DFT results

cesium strontium bromide (Pnma, #62) (compare: mixture) was studied in LDA, where its DFT-LDA atomic volume equals 36.96 Å^3/atom and its LDA formation energy equals -2.033 eV per atom. iodotrifluoromethane (Cmce, #64) was studied in r²SCAN+rVV10, where its theoretical density equals 3.32 g cm⁻³, its E_hull (compound itself excluded from the hull) equals 191 meV per atom and its cohesive energy E_c equals 3.70 eV per atom. SrBi2O6 (P63/mcm) was studied in HSE06, where its calculated E_g (direct) equals 2.88 eV. Within r²SCAN, the scandium osmium silicide Sc4Os7Si6 (Im-3m, #229) is found to have a V/N of 15.1 Å^3/atom.